First-principles data

Be1 Si1 Te4 Tl2(100) surface (space group I-42m, No. 121), slab thickness = 4.2 Å by r2SCAN+SOC (remark: doubtful: it includes the strain energy of another functional's geometry) -> surface energy 0.23 J/m2
Cs2PbF2Cl2 (space group I4/mmm), (100) surface, 7.3 Å film by DFT-LDA (remark: doubtful: it includes the strain energy of another functional's geometry) -> surface energy 0.32 J/m2
Hf1 P2 Sr1(11-20) surface (space group R3m, No. 160), slab thickness = 5.7 Å by DFT-LDA (remark: doubtful: it includes the strain energy of another functional's geometry) -> surface energy 1.37 J/m2
Ag1 Ga2 Sc8(110) surface (space group C2/m, No. 12), slab thickness = 13.3 Å by DFT-LDA (remark: doubtful: it includes the strain energy of another functional's geometry) -> surface energy 1.63 J/m2
Au1 Sc1 Y2(010) surface (space group Imm2, No. 44), slab thickness = 5.1 Å by DFT (PBEsol) -> surface energy 1.07 J/m2
As1 In4 Sb3(010) surface (space group C2/m, No. 12), slab thickness = 10.4 Å by hybrid DFT (HSE06) (remark: doubtful: it includes the strain energy of another functional's geometry) -> surface energy 0.40 J/m2
PtPd3Ni4 (space group I4/mmm), (100) surface, 9.4 Å film by r2SCAN+rVV10 (remark: doubtful: it includes the strain energy of another functional's geometry) -> surface energy 2.32 J/m2
N1 Ni8(111) surface (space group Fm-3m, No. 225), slab thickness = 16.4 Å by hybrid DFT (HSE06) (remark: doubtful: it includes the strain energy of another functional's geometry) -> surface energy 0.60 J/m2
Cu6 Ge1 Zn5(001) surface (space group P2/m, No. 10), slab thickness = 12.7 Å by DFT-LDA (remark: doubtful: it includes the strain energy of another functional's geometry) -> surface energy 1.42 J/m2
Co2 Ni1 Si5 V1(100) surface (space group Imm2, No. 44), slab thickness = 3.7 Å by SevenNet-0 (machine-learned potential) -> surface energy 1.44 J/m2
Ag1 Ba4 Ca1(110) surface (space group P4/mmm, No. 123), slab thickness = 8.7 Å by HISS (remark: doubtful: it includes the strain energy of another functional's geometry) -> surface energy 0.32 J/m2
Pb4 S4 Se1 Sn1(010) surface (space group Cm, No. 8), slab thickness = 6.3 Å by r2SCAN+SOC (remark: doubtful: it includes the strain energy of another functional's geometry) -> surface energy 0.41 J/m2
Hg3 Te5 Zn2(100) surface (space group C2, No. 5), slab thickness = 15.0 Å by r2SCAN+D3(BJ) -> surface energy 0.55 J/m2
Ni4 S1(001) surface (space group P-42_1c, No. 114), slab thickness = 7.5 Å by PET-OMat-S (machine-learned potential) -> surface energy 1.70 J/m2
Cd1 Hg2 S4 Zn1(11-20) surface (space group P3m1, No. 156), slab thickness = 6.1 Å by hybrid DFT (HSE06) -> surface energy 0.28 J/m2
Ag1 Au2 Mn1(100) surface (space group I-4m2, No. 119), slab thickness = 8.0 Å by SevenNet-l3i5 (machine-learned potential) -> surface energy 0.90 J/m2